DFT results

the third transition state in the aqueous cleavage of the Ge-Si bond of Ge(SiH3)(OH)2-SiH3 (a cluster model of SiGe) by F⁻ (no further explicit waters, etchant at 1 mol/L, associative path; at this point: H transfer) was studied in B3LYP-D4/C-PCM, where its Ge–Si_LG distance (LG: leaving group) equals 4.041 angstrom and its imaginary frequency magnitude equals 1199 cm-1.

Ta_Ru at the (10-11) CTB in Ru in P63/mmc, no. 194 was studied in RPBE on r²SCAN geometries (remark: not checked against measurements; the reference site may not be converged), where its segregation energy at the smaller site in the fault plane (negative = bound) equals 0.193 eV and its segregation energy at the lowest-energy site near the fault (negative = bound) equals -0.344 eV.

Au3Cd in Pm-3m (r2SCAN structure) was studied in PBEsol + Boltzmann transport with a constant mean free path (remark: the same calculation in r2SCAN missed its lab check), where its ordinary R_H at 295 K (low-field limit, negative if electron-like) equals -0.758 ×10⁻¹⁰ m³/C.

Within DFT-r2SCAN, SiGe (F-43m) with Bi on 6.25% of the Si sites (1.5×10²¹ cm⁻³) (ordered alloy, periodic array of neutral dopants, at the undoped r2SCAN lattice) (remark: not checked against measurements) is found to have a shift of the Fermi level relative to the conduction band edge due to spin-orbit coupling (rigid-band undoped host, same electron count) of 0.000 eV.

F2 on fluorinated monoclinic ZrO2(-111) with 18.0 F/nm² (coverage 0.75 per nm², reacted: split into 2 × F (on Zr), 1 F-F bond opened) was studied in rev-vdW-DF2//r²SCAN+rVV10 (remark: not checked against measurements; the surface is metastable, as it has a lower form; other products may be lower), where its E_ads for reactive adsorption from the gas phase (negative if exothermic) equals -2.40 eV.

Within HSE06 on r²SCAN geometries, a Zn atom (bonded to 4 O; 3.14 Å from the defect) at an O vacancy holding one H (charge +1; as H on metal; the missing O was bonded to 2 In and 2 Zn; nearest metals In at 2.0 Å, Zn at 2.2 Å, Zn at 2.2 Å, In at 2.6 Å and Zn at 3.2 Å) in amorphous InGaZnO4 (remark: such values missed their lab check; a learned potential made the glass) is found to have a ⁶⁷Zn quadrupolar coupling constant C_Q of 23.7 MHz.

Within HSE06-D3(BJ) on r²SCAN+rVV10 geometries, a 5-layer stack of WS2 in AbA BcB CaC BcB CaC stacking (stacking sequence read from the bottom up, capital letters denote anions) (remark: not checked against measurements) is found to have an electrostatic potential of the top vacuum region relative to the bottom one of -96.7 mV and an OOP 2D polarization (positive when pointing up) of -0.856 pC/m.

The reaction SiMe2(NMe2)2 → C6H17N2Si* + H* (by C-H scission; SiMe2(NMe2)2 = bis(dimethylamino)dimethylsilane) on clean W(110) surface (surface cell area 1.13 nm²) was studied in r²SCAN+rVV10, where its atoms-in-molecules (AIM) charge of the reacting W atom at the transition state equals 0.18 e, its atoms-in-molecules (AIM) charge of the reacting C atom at the transition state equals -1.03 e and its atoms-in-molecules (AIM) charge of the reacting H atom at the transition state equals -0.14 e.

A silicon divacancy in 4H-SiC (hk configuration on Si sites, total magnetic moment 6 μ_B for q = -2 and 5 μ_B for q = -3, metastable configuration for q = -2 and -3) was studied in DD-r²SCAN (remark: the same atoms are lower as another defect; the pair isn't bound at some charges), where its ΔQ (-2/-3) equals 0.75 amu^½ Å and its max. atomic displacement, -2/-3 equals 0.05 angstrom.

Within rev-vdW-DF2//r²SCAN+rVV10, the reaction O-H* + HfCp(NMe2)3 → O-Hf(C5H5)(NMe2)2* + HNMe2 (HfCp(NMe2)3 = (cyclopentadienyl)tris(dimethylamido)hafnium) at a full inhibitor layer of aniline (bound by aniline + OH* → C6H6N* + H2O; 4.2 per nm²) on amorphous HfO2 with 6.7 OH per nm² (1.19 nm² cell) (remark: not checked against measurements; a surface atom is drawn up, over an unknown barrier; an unconfirmed saddle; one patch of a glass that a learned potential made) is found to have a transition-state level, with the zero of energy at the separated reactants of 1.65 eV, a surface reaction barrier starting from the adsorbed state of 2.30 eV and a TS energy on the inhibited surface relative to that on the uninhibited surface, each at its best site of 3.05 eV.

the reaction FeCl2(CO)4(g) + e⁻ → FeCl2(CO)3(g) + CO⁺(g) + 2e⁻ was studied in r²SCAN-D4//ωB97X-D3(BJ) (remark: not checked against measurements; a ground state's spin is unsure), where its thermochemical reaction threshold ΔE(0 K) equals 15.49 eV.

Within RPBE-D3(0) on r²SCAN+rVV10 geometries, a single He atom on a freestanding 1H-MoS2 monolayer with one S vacancy in the top surface (remark: r2SCAN+rVV10 missed its lab check on the few such cases measured) is found to have an adsorption energy (in its physisorption well on the upper side, negative if bound) of -0.031 eV.